DFT-PBEsol predicts that YPtSn (#216) has a density of 9.45 g/cm³ and a states at Fermi level of 1.09 per eV per atom.